{"compound": "clean (110) surface of tungsten", "system": "pentakis(dimethylamido)tantalum adsorbed, 1.13 nm² cell", "method": "transition-state theory on optB88-vdW//r2SCAN+rVV10", "remark": "not checked against measurements; the adsorbed molecule has a nearly broken bond", "activation energy for molecular desorption from the Arrhenius equation at 250 °C [eV]": 1.96, "lg(k_des/s⁻¹), molecular desorption, T = 150 °C": -0.9, "lg(k_des/s⁻¹), molecular desorption, T = 250 °C": 3.6, "lg(k_des/s⁻¹), molecular desorption, T = 350 °C": 6.6, "lg(k_des/s⁻¹), molecular desorption, T = 450 °C": 8.7}
{"compound": "the reaction Al(CH3)3* → Al(CH3)2* + CH3* on Al-terminated RuAl(100) precovered with 2.8 CH3 per nm²", "system": "1.07 nm² cell", "method": "harmonic transition-state theory on optB88-vdW//rev-vdW-DF2", "remark": "the same calculation in rev-vdW-DF2 missed its lab check on clean surfaces' barriers; may be too fast, as any rise to the separated fragments isn't counted", "base-10 logarithm of the forward reaction rate constant in s⁻¹ at 200 °C": 3.5, "base-10 logarithm of the forward reaction rate constant in s⁻¹ at 300 °C": 5.2, "base-10 logarithm of the forward reaction rate constant in s⁻¹ at 400 °C": 6.5, "log10(reaction probability per collision from the gas) at 300 °C, site blocking by the layer ignored": -0.5}
{"compound": "freestanding Hf0.5Zr0.5O2 membrane with (101) faces and 3 cation layers, derived from the tetragonal P42/nmc polymorph", "system": "indexed on a 3.6 × 3.6 × 5.2 Å cell, Hf and Zr in alternate planes, with 4 × (O replaced by 2 F) on each face per 45 Å² cell", "method": "r2SCAN+rVV10", "remark": "not checked against measurements", "E_rel of the parent crystal (reference: bulk monoclinic P21/c) [meV per cation]": 94.9}
{"compound": "the aqueous equilibrium [Cu(H2O)4]⁺ + NCS⁻ ⇌ [Cu(NCS)(H2O)3] + H2O", "system": "ligand, in any protonation state: thiocyanate", "method": "PBE0-D3(BJ)/SMD//B3LYP-D4 with no outer waters", "remark": "the same calculation in ωB97M-V/SMD missed its lab check; the method's mean absolute error on like measurements is 8.8 log units", "log K for binding at 25 °C": 9.8}
{"compound": "clean (111) surface of copper", "system": "reaction [C5H4N]* + HfI4 → I* + [C5H4N]HfI3* at a full inhibitor layer of pyridine (bound by pyridine → C5H4N* + ½ H2; 4.7 per nm²), 1.48 nm² cell", "method": "rev-vdW-DF2//r2SCAN+rVV10", "remark": "not checked against measurements; a surface atom is drawn up, over an unknown barrier", "ΔE, separated reactants → adsorbed products [eV]": 0.96}
{"compound": "gaseous Sc(NEtMe)3", "method": "PBE0-D3(BJ)", "r(Sc-N) between the central atom and the ligand [Å]": 2.017, "IAO partial charge of the central Sc atom [e]": 1.29, "q(Sc) of the central atom from Bader analysis [e]": 1.97}
{"compound": "vapor-phase conversion of TiI4 to Ti(CH3CH(CH3)O)I3 by protonolysis with CH3CH(CH3)OH (byproduct HI)", "method": "transition-state theory with Eckart tunneling on ωB97M-V//ωB97X-D3(BJ)", "remark": "this method missed its lab check on rates", "base-10 logarithm of the limiting high-pressure rate constant k_∞ in cm³ molecule⁻¹ s⁻¹ at 100 °C": -16.5, "base-10 logarithm of the limiting high-pressure rate constant k_∞ in cm³ molecule⁻¹ s⁻¹ at 200 °C": -16.2, "base-10 logarithm of the limiting high-pressure rate constant k_∞ in cm³ molecule⁻¹ s⁻¹ at 300 °C": -15.9, "base-10 logarithm of the limiting high-pressure rate constant k_∞ in cm³ molecule⁻¹ s⁻¹ at 400 °C": -15.7}
{"compound": "H elimination from cyclo[CH2CH2CHCHCH]* on Ir(211) to give CpH* + H*", "method": "harmonic transition-state theory on RPBE//rev-vdW-DF2", "base-10 logarithm of the forward reaction rate constant in s⁻¹ at 200 °C": 10.6, "base-10 logarithm of the forward reaction rate constant in s⁻¹ at 300 °C": 10.9, "base-10 logarithm of the forward reaction rate constant in s⁻¹ at 400 °C": 11.1, "log10 of the backward rate constant in site⁻¹ s⁻¹ at 300 °C and unit coverages": 4.5}